hexagonal yttrium diboride (10-11) on tetragonal AlInAs2(112) [zincblende (110)] by r2SCAN+rVV10 => shortest interfacial contact distance 2.12 angstrom, interface dipole Δ -1.18 eV
Ag(001) on HfO2(111) (baddeleyite structure) by r2SCAN+rVV10 with HSE06 band edges => barrier height Φ_Bn 1.63 eV
tetragonal copper dialuminide (110) on hexagonal cadmium sulfide (0001)A by r2SCAN+rVV10 (remark: this method failed a lab check: work of separation) => ideal work of separation 1.19 J/m2
Pm-3m AuZn(110) on I41/amd HfSiO4(101) by r2SCAN+rVV10 (remark: this method failed a lab check: work of separation) => ideal work of separation 1.18 J/m2
bilayer with antimonene on top of lead iodide by r2SCAN+rVV10 => interlayer binding energy per unit area 9.26 meV Å⁻², interlayer distance 3.84 angstrom, interface dipole Δ 0.0560 eV
face-centered cubic silver(111) on ilmenite-type calcium stannate (0001) by r2SCAN+rVV10 (remark: this method failed a lab check: work of separation) => ideal work of separation 0.623 J/m2
R-3m RbTmS2(10-14) on P42/mnm ZnF2(101), fit 2 by r2SCAN+rVV10 => ideal work of separation 0.845 J/m2, shortest interfacial contact distance 2.08 angstrom, interface dipole Δ -0.896 eV
cubic beryllium selenide (100)/cubic perovskite strontium manganite (100) heterojunction by r2SCAN+rVV10 with HSE06 band edges => hole barrier from BeSe into SrMnO3 0.790 eV, electron barrier from SrMnO3 into BeSe 2.17 eV
trigonal praseodymium(III) oxide (0001)/cubic boron arsenide (111)B heterojunction by r2SCAN+rVV10 with HSE06 band edges (remark: 4f levels left out) => hole barrier from Pr2O3 into BAs -2.99 eV, electron barrier from BAs into Pr2O3 0.455 eV
zinc oxide (10−10) (wurtzite type) with a palladium(001) overlayer by r2SCAN+rVV10 (remark: this method failed a lab check: a work of adhesion's change between two substrates) => ideal work of separation 1.92 J/m2, work of adhesion (capped at twice the metal surface energy) 1.92 J/m2, contact angle 94.9 °
Zn2Sn2As3N(0 0 1) surface (space group No. 5) by r2SCAN meta-GGA => VBM depth below vacuum 5.02 eV
amorphous hafnium oxide with a BiRu metal gate by r2SCAN meta-GGA (remark: a learned potential made the glass; this method failed a lab check: effective work function on HfO₂) => Φ_m,eff 4.40 eV
La3Ga2Al9 (space group No. 71) by r2SCAN meta-GGA => B_0 71 GPa
orthorhombic dinickel silicide (101) on orthorhombic TaNi3(100) by r2SCAN+rVV10 => ideal work of separation 4.48 J/m2, shortest interfacial contact distance 2.19 angstrom, V_CPD 0.0685 eV
bilayer with MoSi2N4 on top of bismuth telluroiodide by r2SCAN+rVV10 => interlayer binding energy per unit area 14.2 meV Å⁻², interlayer distance 3.51 angstrom, interface dipole Δ -0.0789 eV
monoclinic zinc metavanadate (001) on tetragonal palladium(II) selenide (100) by r2SCAN+rVV10 => ideal work of separation 0.280 J/m2, shortest interfacial contact distance 2.01 angstrom, interface dipole Δ 1.22 eV
silicon(111)–lutetium interface by r2SCAN with HSE06 band edges => barrier height Φ_Bn 0.307 eV, barrier height Φ_Bp 0.812 eV
cubic lanthanum monotelluride (100) on hexagonal magnesium(0001) by r2SCAN+rVV10 => ideal work of separation 0.803 J/m2, shortest interfacial contact distance 2.99 angstrom, V_CPD -1.10 eV
hexagonal molybdenum monocarbide (10-10) on monoclinic magnesium metagermanate (110) by r2SCAN+rVV10 => shortest interfacial contact distance 1.50 angstrom, interface dipole Δ 1.41 eV
delafossite PtCoO2(01-12) on hexagonal NdGa2(10-11) by r2SCAN+rVV10 => ideal work of separation 2.29 J/m2, shortest interfacial contact distance 1.91 angstrom, V_CPD 1.02 eV
orthorhombic Te2SO7(010) on hexagonal BaAgSb(11-20) by r2SCAN+rVV10 => ideal work of separation 0.443 J/m2, shortest interfacial contact distance 2.74 angstrom, interface dipole Δ 1.47 eV
P21/m Nb2Se3(10-1) on P-4m2 Ga2AsP(100) [zincblende (110)] by r2SCAN+rVV10 with HSE06 band edges (remark: this method failed a lab check: a barrier's change between two metals on one substrate) => barrier height Φ_Bn 1.17 eV, barrier height Φ_Bp 0.585 eV
face-centered cubic palladium(100) on cubic zinc telluride (100) by r2SCAN+rVV10 => shortest interfacial contact distance 2.48 angstrom, interface dipole Δ -0.645 eV
foordite tin niobate (100)/anosovite-type tantalum(V) nitride (001) heterojunction by r2SCAN+rVV10 with HSE06 band edges => hole barrier from SnNb2O6 into Ta3N5 -0.302 eV, electron barrier from Ta3N5 into SnNb2O6 -0.0565 eV
rhombohedral RbSmS2(10-11)/tetragonal copper gallium diselenide (110) heterojunction by r2SCAN+rVV10 with HSE06 band edges (remark: 4f levels left out) => hole barrier from RbSmS2 into CuGaSe2 -1.06 eV, electron barrier from CuGaSe2 into RbSmS2 0.661 eV
TiTa3C4 (space group No. 221) by r2SCAN, for its lowest face => specific surface energy 1.69 J/m2, WF 3.62 eV
C54 RuAl2(111)/cubic lanthanum oxide (110) heterojunction by r2SCAN+rVV10 with HSE06 band edges => hole barrier from RuAl2 into La2O3 4.12 eV, electron barrier from La2O3 into RuAl2 -0.192 eV
L12 VRh3(111) on rhombohedral manganese titanate (0001) by r2SCAN+rVV10 (remark: this method failed a lab check: work of separation) => ideal work of separation 1.71 J/m2
brenkite (Ca2(CO3)F2) by an optimally tuned hybrid => computed band gap 10.09 eV
tetragonal titanium trialuminide (001) on tetragonal zinc gallium selenide (100) by r2SCAN+rVV10 (remark: this method failed a lab check: work of separation) => ideal work of separation 1.59 J/m2
gallium arsenide/In0.1875Ga0.8125As0.25P0.75 interface, pseudomorphic on GaAs(001) by HSE06+SOC => electron barrier from GaAs into In0.1875Ga0.8125As0.25P0.75 0.244 eV, hole barrier from GaAs into In0.1875Ga0.8125As0.25P0.75 0.261 eV, computed E_g(GaAs) 1.30 eV, computed E_g(In0.1875Ga0.8125As0.25P0.75) 1.81 eV
BaO-ended barium titanate (001) (cubic perovskite type) with a nickel(111) overlayer by r2SCAN+rVV10 with HSE06 band edges => barrier height Φ_Bn 1.59 eV